With HSE06 on r2SCAN geometries, we obtain for an O atom (bonded to 1 In and 2 Ga; 1.73 Å from the defect) at interstitial H (charge +1; as a hydroxyl; nearest metals Ga at 2.4 Å, Zn at 2.6 Å, Ga at 2.6 Å, In at 2.7 Å and In at 2.7 Å) in amorphous InGaZnO4 (cooled at 270 K/ps) (remark: such values missed their lab check; a learned potential made the glass) a quadrupole coupling C_Q of ¹⁷O of 4.10 MHz.